Compound; Space group; System; Functional; Remark; Result
SnNiAu₂; P4/mmm; -; optB86b-vdW; -; formation energy -0.02 eV per atom
Rh3Zn2Sb; P-3m1; -2.4% uniaxial strain along [11-20]; DFT-HSE06; -; N(E) within ~0.2 eV of EF 0.247 states/eV per atom
ZrMgTe₂; P6₃/mmc; -; DFT-r2SCAN; -; "single-crystal elastic constant C13 52.35 GPa; single-crystal elastic constant C33 123.5 GPa; single-crystal elastic constant C44 48.40 GPa; Poisson's ratio νH in the Hill approximation 0.269; longitudinal acoustic velocity (polycrystalline average) 4.423 km s⁻¹; transverse acoustic velocity vT in polycrystalline form 2.488 km s⁻¹"
Sn₂CdMgSb₄; I4̄; -; DFT-r2SCAN; -; mean atomic volume 34.9 Å^3/atom
PdMn₅; P3̄m1; lattice fixed to that of Co₅Pd; HISS; -; "N(E) within ~0.2 eV of EF 0.369 states/eV per atom; DOS spin polarization near EF -16.83 %; maximum spin magnetic moment on a single atom 3.738 μ_B"
Co4Al3Ge; Pmmm; -1% uniaxial strain along [001]; DFT-PBEsol; -; "N(E) within ~0.2 eV of EF 0.545 states/eV per atom; DOS spin polarization near EF 42.29 %; maximum spin magnetic moment on a single atom 0.407 μ_B; magnetocrystalline anisotropy energy (MAE, easy axis positive) 0.000 meV/atom; E_MCA/V (easy axis positive) -0.003 MJ/m³; mL (most magnetic element) 0.014 μ_B"
PdGeSe₄; P2/m; biaxial ε∥ = +2%, (100) plane; r2SCAN-L; -; N(E) within ~0.2 eV of EF 0.193 states/eV per atom
C₈H₄I₂O₂; C2/c; lattice fixed to that of C₈H₄Br₂O₂; DD-r2SCANH+SOC; -; calculated bandgap energy 5.39 eV
Sn₄NiAu; I4̄m2; -; DFT-PBEsol; -; N(E) within ~0.2 eV of EF 0.491 states/eV per atom
CrZr₅N₆; C2/m; -; vdW-DF2; not the ground state; magnetic moment per atom 0.20 Bohr magnetons per atom
Pt₂Ni₃Co₅; Amm2; -; SevenNet-l3i5 (machine-learned potential); -; formation energy 0.00 eV per atom
MoPtB2; Pnma; -; SevenNet-l3i5 (machine-learned potential); -; "Hill-averaged shear modulus GH 66.58 GPa; E_Hill 181.2 GPa; Poisson's ratio νH in the Hill approximation 0.361; longitudinal acoustic velocity (polycrystalline average) 5.100 km s⁻¹; transverse acoustic velocity vT in polycrystalline form 2.379 km s⁻¹; Debye temperature from elastic constants 358.2 K"
CuAgSe₂; P2₁/c; -; DFT-HSE06; -; calculated bandgap energy 0.00 eV
Pb₂GaAu₂; Cmc2₁; -; v2-sregTM; -; N(E) within ~0.2 eV of EF 0.309 states/eV per atom
Hg6Cu; R-3m; -; DFT-PBEsol; without LO-TO splitting; highest Γ-point phonon frequency 129 1/cm
MgCdZn2S4; I-42m; +1.5% biaxial strain in the (001) plane; PET-OMAD-S (machine-learned potential); -; mean atomic volume 21.5 Å^3/atom
C2H8N2; P21/c; at 4 GPa; r2SCAN+D3(BJ); -; average electron effective mass 0.57 m_0
Ca3SeO6; R-3; -; WC; -; formation energy -2.30 eV per atom
SnCuCl₃; Pm; -; DFT-r2SCAN; -; formation energy -0.87 eV per atom
BiRuCa₂O₆; Fm3̄m; -; MACE-MPA-0 (machine-learned potential); without LO-TO splitting; highest Γ-point phonon frequency 676 1/cm
GaNiCoTa; P4̄2m; -; PET-OMat-S (machine-learned potential); -; bulk modulus B0 198 GPa
B2 MoW; Pm3̄m; biaxial ε∥ = +2%, (001) plane; optB88-vdW; without LO-TO splitting; highest Γ-point phonon frequency 163 1/cm
IrRu₇; P6̄m2; -; DFT-PBEsol; -; mean atomic volume 13.4 Å^3/atom
Sc3TaCo4; P4/mmm; -2% biaxial strain in the (001) plane; TPSS; -; N(E) within ~0.2 eV of EF 0.753 states/eV per atom